Crystal  Symmetry  Case  Method  Surface energy [J/m²]
Zn2ZrGe2  Cmcm, no. 63  (100)-oriented surface, thickness t = 7.6 Å  r2SCAN+D3(BJ)-ATM  1.47
Zr2Ni2Sn  P42/mnm, no. 136  (100)-oriented surface, thickness t = 14.0 Å  r2SCAN  1.99
Pb4SnSe5  C2/m, no. 12  (100)-oriented surface, thickness t = 18.6 Å  HSE06  0.32
Y6AlSb2  P-62m, no. 189  (10-10)-oriented surface, thickness t = 14.1 Å  r2SCAN  0.87